defect complex of C_O and H near the interface of amorphous Al₂O₃ on amorphous InGa₃Zn₂O₈, 1.0 Å into the amorphous InGa3Zn2O8 from interface 1 | HSE06 hybrid DFT (remark: one site in one model; this method missed its lab check) | C1̄3 Fermi-contact coupling constant of the atom with the highest spin density, charge state 0 106.1 MHz
oxygen interstitial (O_i) in the vicinity of the SiO₂–4H-SiC(112̄0) interface, 7.4 Å into the 4H-SiC from interface 2, bonded to 1 C + 2 Si at charge +2, bonded to 4 Si at charge -2 | HSE06 hybrid DFT (remark: one site in one model; this method missed its lab check) | C1̄3 Fermi-contact coupling constant of the atom with the highest spin density, charge state +1 79.5 MHz
C on Si's site near the interface of SiO2 on Si3N4, 1.8 Å into the amorphous SiO2 from interface 2, at a site bonded to 1 N + 3 O | HSE06 hybrid DFT (remark: one site in one model; its depth differs with its charge; this method missed its lab check) | C1̄3 Fermi-contact coupling constant of the atom with the highest spin density, charge state -1 498.2 MHz
C on O's site with added H near the interface of amorphous Al2O3 on amorphous InGaZnO4, 0.1 Å into the amorphous InGaZnO4 from interface 2 | HSE06 hybrid DFT (remark: one site in one model; its depth differs with its charge; this method missed its lab check) | C1̄3 Fermi-contact coupling constant of the atom with the highest spin density, charge state +4 56.0 MHz